First-principles data

With transition-state theory on optB88-vdW//r2SCAN+rVV10, we obtain for the reaction RuCpEt(CO)2 → Ru(C5H5)Et(CO)* + CO (RuCpEt(CO)2 = dicarbonyl(cyclopentadienyl)(ethyl)ruthenium) on amorphous SiO2 with 4.1 OH per nm² (1.45 nm² cell, gas at 10 Pa) (remark: r2SCAN+rVV10 missed its lab check on sticking probabilities; one patch of a glass that a learned potential made; the slab has a lower form; with estimated vibrations) a log10 of net reaction events per site per second at 150 °C, disregarding competing reactions of -13.8, a log10 of net reaction events per site per second at 250 °C, disregarding competing reactions of -11.2, a log10 of net reaction events per site per second at 350 °C, disregarding competing reactions of -9.5 and a log10 of net reaction events per site per second at 450 °C, disregarding competing reactions of -8.3.